First-principles data

| crystal | space group | system | method | remark | formation energy [eV/atom] | experiment |
|---|---|---|---|---|---|---|
| nickel monoaluminide (NiAl) | Amm2 | initial structure: Pm | DFT-PBE | - | -0.5 | NiAl (cubic, Pm-3m): formation enthalpy = -118.4 kJ/mol (298 K) |
| CuAlC2O6 | R-3 | - | revPBE | doubtful: it includes the strain energy of another functional's geometry | -1.5 | - |